[r²SCAN] orthorhombic LiCuF₄ in Cmc2₁, no. 36: formation energy = -2.13 eV per atom
[r²SCAN+rVV10] AuTe2Cl in Cmcm: formation energy = -0.35 eV per atom
[PBE] monoclinic Fe₃Sn₂F₁₃ in C2, no. 5: formation energy = -2.17 eV per atom
[r²SCAN] KMo2Cl4F3 in C2: formation energy = -1.95 eV per atom
[r²SCAN+rVV10] rhombohedral Sr₃Os₂Tc₂O₁₂ in R32, no. 155: formation energy = -2.09 eV per atom
[r²SCAN+D3] cubic Br in Pm3̄n, no. 223: formation energy = 0.47 eV per atom
[r²SCAN] orthorhombic SrCd₂ in Imma, no. 74: formation energy = -0.39 eV per atom
[r²SCAN] rhombohedral Rb₂PbCr₂O₈ in R3̄m, no. 166: formation energy = -1.98 eV per atom
[r²SCAN] orthorhombic MnCo₃B₄ in Pmm2, no. 25: formation energy = -0.28 eV per atom
[r²SCAN] rhombohedral KBaF₃ in R3c, no. 161: formation energy = -3.61 eV per atom
[r²SCAN] Ba2CuTeO6 in C2/m: formation energy = -2.00 eV per atom
[r²SCAN+U] monoclinic Na₅Fe₃O₈ in P2/m, no. 10: formation energy = -1.62 eV per atom